Within r2SCAN, a Ga atom (bonded to 4 O; 2.41 Å from the defect) at interstitial H (charge -1; as H on metal; nearest metals Ga at 1.6 Å, Ga at 2.4 Å, Zn at 2.4 Å, Zn at 2.9 Å and In at 3.2 Å) in amorphous In-Ga-Zn oxide (In:Ga:Zn = 5:1:6) (remark: such values missed their lab check; a learned potential made the glass; usually not the lowest form at this charge) is found to have a gallium-71 quadrupolar coupling C_Q of -17.9 MHz and a ηQ of 0.89.

Within B2GP-PLYP-D3(BJ)//ωB97X-D3(BJ), electron-impact ion-pair formation from gas-phase CFBr2I giving CBr2I⁺ and F⁻ (remark: not checked against measurements) is found to have a 0 K thermochemical limit for the reaction of 8.50 eV.

the reaction cyclo[CCHCHCHCH]* → cyclo[CCCHCHCH]* + H* on Al/Ir-terminated IrAl(110) was studied in harmonic transition-state theory on optB88-vdW//rev-vdW-DF2 (remark: the same calculation in rev-vdW-DF2 missed its lab check on barriers), where its log10(kf/s⁻¹) at 200 °C equals 8.9, its log10(kf/s⁻¹) at 300 °C equals 9.7, its log10(kf/s⁻¹) at 400 °C equals 10.2 and its base-10 logarithm of the per-site reverse rate constant in s⁻¹ at 300 °C and unit coverages equals 5.0.

Nitrogen on the oxygen site (NO) in bixbyite In2O3 (Ia-3) (charge +3, spin 1, about C1 symmetry, nucleus: In with 5 O at 2.06 to 2.37 Å and 1 N at 2.32 Å, 2.32 Å from the atom with the most spin) was studied in HSE06, where its NQCC of ¹¹⁵In equals 481 MHz, its quadrupolar asymmetry parameter ηQ equals 0.19, its Voronoi atomic spin population ρ equals 0.013 electrons, its s-projected spin magnetization within the atom's PAW sphere equals -0.003 electrons, its PAW-sphere p spin population of the atom equals -0.002 electrons and its integrated d spin density inside the atomic PAW sphere equals 0.011 electrons.

Within scalar-relativistic r2SCAN, an isolated pair of neutral Mn and Re atoms (lowest electronic state found, relative to the separate atoms) (remark: not checked against measurements) is found to have an interatomic potential energy U(r) at r = 0.7 Å of 686.0 eV, an interatomic potential energy U(r) at r = 0.8 Å of 380.9 eV and an interatomic potential energy U(r) at r = 0.9 Å of 217.3 eV.

the gas-phase reaction Mn(dmp)2 → Mn(dmp) + dmp (dmp: 3-dimethylaminopropyl) was studied in a collision-limit estimate on ωB97M-V//PBE0-D3(BJ) (remark: not checked against measurements), where its log₁₀ of the upper-bound high-pressure-limit rate coefficient in s⁻¹ at 200 °C equals -14.1, its log₁₀ of the upper-bound high-pressure-limit rate coefficient in s⁻¹ at 300 °C equals -7.8 and its log₁₀ of the upper-bound high-pressure-limit rate coefficient in s⁻¹ at 400 °C equals -3.5.

Within r2SCAN+rVV10 on rescaled rev-vdW-DF2 geometries, the H_Mo defect 1.1 Å beneath the Si-terminated surface of tetragonal MoSi2(112) (H sits at the side of the vacancy, whose formation is included) (remark: the same calculation in rev-vdW-DF2 missed its lab check on pure metals; metastable, as the impurity lies lower away from the site) is found to have a substitution energy (H taken from gaseous ½ H2, Mo returned to solid Mo) of 3.33 eV and an energy of segregation from the corresponding site 5.0 Å deep to this site (negative if favorable) of -0.95 eV.

Within PBE0-D3(BJ)//ωB97X-D3(BJ), the gas-phase dissociative ionization e⁻ + tBu-dad → (CH3)3CNCHCHNC(CH2)(CH3)2⁺ (rearranged) + H + 2 e⁻ (parent molecule: 1,4-di-tert-butyl-1,4-diazabutadiene) is found to have a 0 K thermochemical limit for the reaction of 8.68 eV.

Within PBEsol (partly with r2SCAN force constants) + T-matrix, Ir on Al's site in wurtzite AlN (P63mc) (charge +2) (remark: not checked against measurements; the defect's scattering is probably a little low; a weak resonance can come from the cell's size; from a small supercell, whose images affect the defect strongly) is found to have a resonance frequency for phonon scattering of 2.1 THz.

An In atom (bonded to 6 O at 2.08 to 2.61 Å) in amorphous In-Ga-Zn oxide (In:Ga:Zn = 2:2:1) (defect-free, quenched sample 8) was studied in r2SCAN with semicore states (remark: such values missed their lab check, which had only other elements; a learned potential made the glass), where its ¹¹⁵In NMR quadrupolar coupling parameter C_Q equals -213 MHz.

Within RPBE, the Σ5 (210)[001] symmetric tilt coincidence-site-lattice boundary in CsCl-type RuAl with S occupying the Al site (1.19 nm² per solute atom) (remark: not checked against measurements) is found to have an impurity segregation energy at the most favourable site with respect to a substitutional lattice site in bulk RuAl (negative = exothermic) of -1.01 eV.

CrB-type NbB was studied in HSE06 (remark: not checked against measurements), where its ballistic conductance per unit area across the (001) plane equals 0.564 ×10¹⁵ S/m², its ballistic conductance per unit area across the (100) plane equals 0.439 ×10¹⁵ S/m², its ballistic conductance per unit area across the (010) plane equals 0.551 ×10¹⁵ S/m², its ballistic conductance per unit area across the (110) plane equals 0.454 ×10¹⁵ S/m², its ballistic conductance per unit area across the (101) plane equals 0.492 ×10¹⁵ S/m² and its ballistic conductance per unit area across the (011) plane equals 0.563 ×10¹⁵ S/m².